First-principles data

Compound & Case & Method & Remark & log10 of the pre-exponential factor in s⁻¹ at 25 °C, including the zero-point contribution & log₁₀ of the elementary-step rate constant in s⁻¹ once the molecule has reached the bond, at 400 °C & log10 of the rate in s⁻¹, normalized per bond, at the equilibrium gas loading for 1 bar and 400 °C & log10 of the pre-exponential factor in s⁻¹ at 400 °C, including the zero-point contribution & log₁₀ of the elementary-step rate constant in s⁻¹ once the molecule has reached the bond, at 900 °C & log10 of the rate in s⁻¹, normalized per bond, at the equilibrium gas loading for 1 bar and 900 °C \\
\hline
a-SiCN:H with 39 at.% H (modeled as Si$_{36}$N$_{22}$C$_{28}$H$_{54}$) & reaction Si-CH3 + H2 → Si-H + CH4 of one molecule with one Si-CH3 bond, at one 1.87 Å bond picked as typical, with the attacked Si bonded to 1 H and 3 C, and the leaving C to 3 H and 1 Si at angles of 105°, 113° and 114° to the bond & transition-state theory on r2SCAN+rVV10 & not checked against measurements; the glass is a bond-switching model; other bonds change too; no tunnelling or back reaction & 10.0 & -11.2 & -13.9 & 10.0 & -2.3 & -5.1 \\
organosilicate glass (SiCOH) with two methyl groups to three Si (modelled as Si27C18O45H54) & reaction Si-O + H2 → Si-H + H-O of one molecule with one Si-O bond, at one 1.63 Å bond picked for a low transition state, with the attacked Si bonded to 3 O and 1 C, and the leaving O to 2 Si at an angle of 134° to the bond & transition-state theory on r2SCAN+rVV10 & not checked against measurements; the glass is a bond-switching model; no tunnelling or back reaction & 10.8 & -7.0 & -12.0 & 10.7 & 0.4 & -4.1 \\